crystal; space group; system; theory; remark; result
rock-salt titanium mononitride; Fm-3m, #225; F interstitial migration, path: the lowest for long-range travel; GGA-PBEsol; not checked against measurements; "lowest principal value of the saddle's elastic dipole less the ground state's orientation average (positive if it expands the crystal) -17.9 eV; middle principal value of the saddle's elastic dipole less the ground state's orientation average (positive if it expands the crystal) 10.6 eV; highest principal value of the saddle's elastic dipole less the ground state's orientation average (positive if it expands the crystal) 19.4 eV"
hydroxylated α-cristobalite SiO2(101) (4.9 OH/nm², single silanols); -; "etch step (*O)2SnF2 + H2O(g) → (*O)SnF2(OH) + *OH (H2O breaking the Sn-O back bond; once the site has reacted with 1 HF; Sn in place of the reacting Si atom; the site also has a dative bond to *OH), 1.63 nm² slab model"; HSE06-D3(BJ)//r²SCAN+rVV10; "not checked against measurements; other bonds change too"; reaction energy (from the separated reactants to the product, at the best site found) -0.40 eV
polar orthorhombic (Pca21) HfO2 with Ca on 6.25% of the cation sites and Mo on 6.25% of the cation sites; -; stress-free, one quasi-random Hf28Ca2Mo2O64 cell, uniform polarization reversal with the polar and spacer layers swapping roles; DFT-LDA; "the same calculation in r2SCAN+rVV10 missed its lab check; another path to the same state is lower; real films switch at far lower fields"; "intrinsic coercive field from the path's steepest slope (forward) 15.1 MV/cm; intrinsic coercive field from the path's steepest slope (backward) 13.7 MV/cm"
defect complex of an oxygen vacancy and an added fluorine atom near the a-SiO2/a-InGaZnO4 heterointerface (model 2); -; at a depth of 2.1 Å in amorphous InGaZnO4 from interface 2; HISS; "one site in one model; a lower structure may be missing; not checked against measurements"; "passivation reaction energy (negative if exothermic) exchanging atoms with F2 molecules (Fermi level at mid-gap of amorphous InGaZnO4) -2.63 eV; passivation reaction energy (negative if exothermic) from HF, releasing 1/2 H2 (Fermi level at mid-gap of amorphous InGaZnO4) 0.41 eV"
monoclinic IGZO (InGaZnO4); P2/m, #10; Zn-on-Ga antisite defect, cation-ordered structure, total magnetic moment 1 μB for q = 0 and 0 μB for q = -1; r²SCAN; "from an extrapolated curve; such barriers missed their lab check, and real ones can be far lower"; "Marcus capture barrier (electron capture at charge 0) 0.86 eV; classical capture barrier from the configuration-coordinate curves (hole capture at charge -1) 0.02 eV; Marcus capture barrier (hole capture at charge -1) 0.02 eV"
gas-phase reaction CH3C(O)OH + Si(NH2)(OSiH3)3 → NH3 + Si(OSiH3)3(OC(O)(CH3)); -; "second reactant: a molecular model of an amino group on oxide; surface modeled: silicon oxynitride"; ωB97X-D3(BJ); -; "reaction entropy at 298 K and 1 bar -46.2 J/(mol K); zero-point contribution to the reaction enthalpy -1.1 kJ/mol"
clean (110) facet of W; -; "reaction [CH2O]* + Mo(PhEt)2 → [CH2O]Mo(PhEt)* + PhEt (Mo(PhEt)2 = bis(ethylbenzene)molybdenum) at a full inhibitor layer of trimethoxy(propyl)silane (bound by Si(nPr)(OMe)3 → SiC5H13O2* + CH2O* + ½ H2; 2.0 per nm²), slab cell with a surface area of 1.48 nm²"; r²SCAN+rVV10; "not checked against measurements; from a constrained structure, not a true saddle; the true top may be higher"; "transition-state energy (relative to the separated reactants) 1.64 eV; activation barrier (from the adsorbed state) 2.51 eV"
the aqueous cleavage of the Si-O bond of Si(OSiH3)3-OH (a cluster model of SiO2) by H3PO4 with H3O⁺; -; 3 further explicit waters, etchant at 1 mol/L, its parts already together, associative path; ωB97M-V/SMD//B3LYP-D4; "this method missed its lab check; in ωB97M-V/SMD it lies below a neighboring minimum, so is no barrier from that side"; Gibbs energy of the second transition state relative to the separated reactants (Si-O breaks, 25 °C) 51.1 kJ/mol
clean Si(001)-2×1; -; reaction GeH3CH3(g) → GeH2CH3* + H* (dissociative adsorption) at neighbouring atoms of two dimers in one row (bare Si and bare Si), 2.36 nm² cell; r²SCAN+rVV10; this method missed its lab check on barriers; "activation barrier (from the adsorbed state) 0.41 eV; transition-state energy (relative to the separated reactants) -0.23 eV"
bilayer α-In2Se3 with AbBcA BaCcB stacking (tetrahedral sides facing away from each other); -; bottom-up stacking notation, uppercase anions; rev-vdW-DF2 with spin-orbit coupling; "not checked against measurements; a layer's own planes slip at some shifts, so it may keep its form only by symmetry"; "valence band maximum relative to the vacuum above (at Γ) -5.205 eV; share of the valence band maximum on layer 1 from the bottom 58 %; share of the valence band maximum on layer 2 from the bottom 42 %; conduction band minimum relative to the vacuum above (at Γ) -4.745 eV; share of the conduction band minimum on layer 1 from the bottom 48 %; share of the conduction band minimum on layer 2 from the bottom 52 %"
silyl-transfer reaction MoO2Cl2 + Si2H6 → MoO2(SiH3)Cl + SiH3Cl in the gas phase; -; -; PBE0-D3(BJ)//ωB97X-D3(BJ); "not checked against measurements; DFT didn't confirm the whole path; part of the path wasn't followed, so the barrier may be higher"; transition-state enthalpy at 298 K (relative to the separated reactants, singlet path) 120.6 kJ/mol
gas-phase reaction Rh(allyl)(chd) + NH3 → Rh(NH2)(chd) + propene; -; chd: 1,3-cyclohexadiene; r²SCAN-D4//PBE0-D3(BJ); not checked against measurements; reaction enthalpy at 298 K 74.9 kJ/mol
gallium interstitial in methylated silica glass (SiCOH) with two methyls per three silicon atoms; -; in the 0 charge state, mean over the most stable site of each cell; HSE06 on r²SCAN geometries; "not checked against measurements; the glass is a bond-switching model"; solution energy (against a free Ga atom) -0.07 eV
gas-phase dissociation Si(tBu)F3 → SiF3 + tBu; -; -; B2GP-PLYP-D3(BJ)//ωB97X-D3(BJ); not checked against measurements; bond dissociation energy at 0 K 3.86 eV
the reaction Mo((CH3)3CN)2(N(CH3)2)N* → Mo((CH3)3CN)2(N(CH3)2)* + N* on Mo/N-terminated β-Mo2N(001); -; -; r²SCAN+rVV10//rev-vdW-DF2; "the same calculation in rev-vdW-DF2 missed its lab check; the program warned about an electronic state"; activation barrier from the adsorbed reactant 1.02 eV
AlH(CH3)I(ads) on Al3Ta(110) with Al termination; -; -; optB88-vdW//rev-vdW-DF2; the same calculation in rev-vdW-DF2 missed its lab check on binding energies; "harmonic free energy of adsorption at 10 Pa (200 °C) -0.71 eV; harmonic free energy of adsorption at 10 Pa (300 °C) -0.43 eV; harmonic free energy of adsorption at 10 Pa (400 °C) -0.16 eV"